Q: What does r²SCAN with HSE06 band edges give for W at the Si position in 3C-SiC?
A: The free-to-bound emission linewidth at room temperature (hole capture in charge state +1) is 0.38 eV.

Task: estimate the HSE06 result for a native O interstitial in rhombohedral BaTiO3.
Answer: emission FWHM at room temperature for electron capture in charge state +1 0.85 eV

Q: What does r²SCAN with HSE06 band edges give for Pd on Zn's site in ZnPdF6 [R-3] (remark: further charges may be stable)?
A: The emission FWHM at room temperature for electron capture in charge state +1 is 0.44 eV.

Task: estimate the r²SCAN with HSE06 band edges result for a vacant Sr site in monoclinic SrCa5S6 [C2/m, #12].
Answer: emission FWHM at room temperature for electron capture in charge state +2 0.68 eV